α-cristobalite SiO2(101) at a hydroxyl coverage of 4.9 nm⁻² (one OH per silanol Si), reaction O-Si(SiCl3)Cl2* + tBuOH → O-Si(SiCl3)Cl(OtBu)* + HCl (co-reactant's ligand exchange; following O-H* + Si2Cl6 → O-Si(SiCl3)Cl2* + HCl; the grafted Si is bonded to one O of the surface; SiCl3 = trichlorosilyl), 1.63 nm² cell by r2SCAN+rVV10 => net change over the step in the simulation cell's out-of-plane dipole (positive outwards, initial surface to final surface, any gas-phase product removed) 0.33 e Å
F-terminated Si(100)-(2×1) (one F per dimer atom), etch step (*Si)2(*SiF)SiF + ClF(g) → (*Si)2SiF2 + *SiClF (ClF breaking the Si-Si dimer bond), 1.18 nm² cell by r2SCAN+rVV10 (remark: the molecule's second half may instead land elsewhere or escape) => change in the slab's outward dipole per simulation cell from the unreacted surface to the products before desorption 0.08 e Å
(0001)-oriented β-Si3N4 covered by NH2 and NH species at respective areal densities of 6.0 and 6.0 per nm², etch step (*N)2(*NH)Si(CF3) + H2O(g) → (*N)2(*NH)Si(OH) + CHF3(g) (H2O replacing CF3), 1.50 nm² cell by r2SCAN+rVV10 => change in perpendicular dipole moment per cell from the starting surface to the end of the step (positive towards the vacuum, any evolved gas removed) 0.12 e Å